First-principles data

Crystal, Space group, Case, Theory, Remark, Lowest principal elastic dipole moment at charge 0 (positive sign: defect expands the lattice) [eV], "P_2 (q = 0), elastic dipole tensor eigenvalue with P_1 ≤ P_2 ≤ P_3 (positive for expansion) [eV]", Largest principal value of the elastic dipole tensor in charge state 0 (positive for lattice expansion) [eV]
4H-SiC, P63mc, "interstitial Sn, in the lowest form on its migration path", HSE06, depends on the cell's size; not checked against measurements, 21.0, 31.4, 55.5